Computed values

Q: What does PBEsol give for orthorhombic tritantalum pentanitride?
A: The static dielectric constant ε0 is 43.4.

Task: estimate the PBEsol result for Al₃BN₄ [P4̄3m] (+1% biaxial strain in the (110) plane, other dimensions held).
Answer: static dielectric constant ε0 10.2